First-principles data

Task: estimate the r²SCAN+SOC result for AlCNbZr (P-6m2).
Answer: computed bandgap energy 0.00 eV